DFT results

Zr2Ni9Zn (P4/mmm)
functional: DFT (r2SCAN)
elastic shear modulus: 84.6 GPa
tensile modulus: 221 GPa
Poisson's ratio ν: 0.30
mass per unit volume: 8.79 g/cm3
incompressibility K: 188 GPa
universal anisotropic index: 0.51

C<sub>13</sub>H<sub>11</sub>NOS (P2<sub>1</sub>)
functional: hybrid DFT (HSE06)
theoretical VBM–CBM gap: 4.43 eV

Cu6GeNbS8 (P63mc)
functional: DFT (r2SCAN)
V<sub>zz</sub>(Ge): -0.30 ×10²¹ V/m²
η<sub>Q</sub>(Ge): 0.00
Ge NQCC (absolute value): 1.42 MHz
highest Ge NQR frequency: 0.237 MHz
V<sub>zz</sub>(Nb): 0.45 ×10²¹ V/m²
η<sub>Q</sub>(Nb): 0.00

Nb<sub>12</sub>Al<sub>3</sub>Sb (Pmmm)
functional: DFT (r2SCAN)
n(Sb 5p) per atom summed over filled states: 3.4
centre of gravity of the occupied Sb 5p states with respect to the Fermi energy: -4.18 eV

La<sub>2</sub>GeSi<sub>2</sub> (Cmcm)
functional: hybrid DFT (HSE06)
theoretical VBM–CBM gap: 0.00 eV

La<sub>5</sub>ZnSi<sub>3</sub> (P-62m)
functional: DFT (r2SCAN)
closest Zn–Zn contact distance: 2.68 Å
nearest-neighbour bond length d(La–Si): 3.08 Å
nearest-neighbour bond length d(La–Zn): 3.08 Å
closest La–La contact distance: 3.14 Å

strontium hexafluoroplumbate (SrPbF<sub>6</sub>) (Fm-3m)
functional: DFT (r2SCAN)
theoretical E<sub>g</sub>^dir: 4.66 eV
theoretical band gap including spin-orbit coupling: 4.68 eV

ZnNiFe4O8 (R3m)
functional: r²SCAN+U
average Bader volume of Zn: 10.8 Å³
average Bader volume of Ni: 11.1 Å³
average Bader volume of Fe: 7.5 Å³
average Bader volume of O: 12.4 Å³